Computed values

* amorphous InGaZnO4 cooled from the melt at 3 K/ps, O atom (bonded to 2 In, 1 Ga and 1 Zn; 3.21 Å from the defect) at an O vacancy (charge +2; the missing O was bonded to 2 In, 1 Ga and 1 Zn; nearest metals Zn at 2.0 Å, In at 2.4 Å, Ga at 2.6 Å, In at 2.8 Å and Zn at 3.2 Å): LAK on r2SCAN geometries (remark: such values missed their lab check; a learned potential made the glass) quadrupole coupling C_Q of ¹⁷O -3.92 MHz